Computed values

[PBEsol] YInGa2N4 (P3m1) (remark: without LO-TO splitting): ω_max(Γ) = 660 1/cm
[r2SCAN] A15 IrTi3 (Pm-3n), (001) in-plane biaxial strain of +3.6%, no out-of-plane cell relaxation (remark: without LO-TO splitting): ω_max(Γ) = 305 1/cm
[GFN1-xTB (tight binding)] MoN4Ti3 (Pmmm) (remark: without LO-TO splitting): ω_max(Γ) = 402 1/cm
[PET-OMat-S (machine-learned potential)] Ge3N8Si2Zr (R-3m) (remark: without LO-TO splitting): ω_max(Γ) = 854 1/cm
[PET-MAD-S 1.6 (machine-learned potential)] AgHg2InS4 (I-42m) (remark: without LO-TO splitting): ω_max(Γ) = 298 1/cm
[PBEsol] Sc4Ir3 (R-3m) (remark: without LO-TO splitting): ω_max(Γ) = 279 1/cm
[r2SCAN+D3(BJ)] Sb4Se3 (Pnma), pressure: 0.5 GPa (remark: without LO-TO splitting): ω_max(Γ) = 222 1/cm
[PBEsol] Cu3Sc3SiSe8 (P-4), -3.6% biaxial strain in the (001) plane (remark: without LO-TO splitting): ω_max(Γ) = 397 1/cm
[PBEsol] Cu3AsS4 (P-43m), +1% uniaxial strain along [110] (remark: without LO-TO splitting): ω_max(Γ) = 330 1/cm
[PBEsol] ordered Si0.5Ge0.125Sn0.375 (R3m), biaxially strained by +2% in the (0001) plane (remark: without LO-TO splitting): ω_max(Γ) = 443 1/cm
[r2SCAN] Cs2PbClBr5 (I4mm) (remark: without LO-TO splitting): ω_max(Γ) = 234 1/cm
[PET-MAD-S 1.6 (machine-learned potential)] GaIn5Rh4Ru2 (I4mm), under uniaxial strain of +2% in the [110] direction (remark: without LO-TO splitting): ω_max(Γ) = 228 1/cm